At the rev-vdW-DF2 level, Si3H8 adsorbed on a Co/Si-terminated CoSi(100) slab already carrying 3.2 Me-amd per nm² (1.56 nm² cell, Me-amd: N,N'-dimethylacetamidinate) (remark: it may split as it lands; the layer has a lower arrangement that the search missed) shows a shortest bond from adsorbate Si to surface Co of 2.30 Å, a shortest bond from adsorbate Si to surface Si of 2.73 Å, a shortest bond from adsorbate H to surface Co of 1.52 Å, a longest Si-H bond length within the adsorbate of 1.76 Å and a longest Si-Si bond length within the adsorbate of 2.41 Å.